Computed values

Task: estimate the DD-PBE0 on HSE06 geometries result for the Au–B complex (Au_Si–B_Si) in Si (charge +1, spin 1/2, about C3v symmetry, nucleus: Si with 4 Si at 2.35 to 2.38 Å, 6.2 Å from the atom with the most spin, mean of 3 alike) (remark: sensitive to the k-mesh).
Answer: net spin on the atom (in its Voronoi cell) 0.024 electrons